compound & symmetry & system & theory & remark & result \\
\hline
orthorhombic cesium lead tribromide & - & +0.8% uniaxial deformation along [010] & DFT-HSE06 & - & theoretical lowest direct bandgap 3.835 eV \\
ordered Si$_{0.5}$Ge$_{0.25}$Sn$_{0.25}$ & Cm & -1.5% uniaxial deformation along [010] & DFT-HSE06 & - & theoretical lowest direct bandgap 0.745 eV; total energy per atom referenced to zero strain 2.197 meV per atom; uniaxial normal stress (compression negative) -1.901 GPa \\
CaTl$_{2}$I$_{4}$ & C2/m & under an applied pressure of 2 GPa & DFT (LDA) & - & theoretical lowest direct bandgap 2.570 eV \\
tetragonal lead titanium oxide & P4mm & +1% uniaxial deformation along [100] & evGW0@r2SCAN & - & theoretical lowest direct bandgap 3.980 eV \\
ordered Cs$_{0.6}$Li$_{0.4}$Br & Imm2 & - & DFT-HSE06 & - & theoretical lowest direct bandgap 5.350 eV \\
ordered Ge$_{0.25}$Si$_{0.75}$ & C2/m & - & DFT-PBEsol & - & theoretical lowest direct bandgap 0.751 eV \\
CsNCO & R3m & - & TASK & - & theoretical lowest direct bandgap 7.346 eV \\
ordered Cs$_{0.5}$Rb$_{0.5}$VN$_{2}$ & F-43m & +1% uniaxial deformation along [110] & DD-RSH-CAM & - & theoretical lowest direct bandgap 1.375 eV \\
NbOCl$_{2}$Br & C2/m & - & DD-RSH-CAM & - & theoretical lowest direct bandgap 4.049 eV \\
LiNbOsPb & F-43m & keeping the LiNbOsSn lattice & HSE03 & - & theoretical lowest direct bandgap 1.742 eV \\
InB$_{4}$NAs$_{4}$ & R3m & (10-10) in-plane biaxial strain of -1.2% & vdW-DF2 & doubtful: the gap is so narrow that the bands may be crossed or inverted & theoretical lowest direct bandgap 0.077 eV \\
ordered HgS$_{0.125}$Se$_{0.875}$ & P3m1 & - & CAM-B3LYP & - & theoretical lowest direct bandgap 2.048 eV \\